DFT results

Calculations on Nᵢ in B4 ZnO (charge +1, spin 1, about Cs symmetry, nucleus: O with 4 Zn at 1.93 to 1.98 Å, 2.95 Å from the atom with the most spin, mean of 2 alike) with r2SCAN on HSE06 geometries yield a quadrupolar coupling constant χ of oxygen-17 of -0.81 MHz and a Voronoi spin population of the atom of 0.029 electrons.
Calculations on the Si_{Ga}–V_{Zn} center in ZnGaInO₄ (P2/m) (Ga and Zn ordered in rows, charge 0, spin 1/2, about C1 symmetry, nucleus: O with 2 Ga at 1.87 to 2.18 Å and 2 Zn at 2.01 to 2.03 Å, 2.54 Å from the atom with the most spin) with r2SCAN on HSE06 geometries (remark: this charge is never the stable one) yield a quadrupolar coupling constant χ of oxygen-17 of -2.77 MHz and a Voronoi spin population of the atom of 0.088 electrons.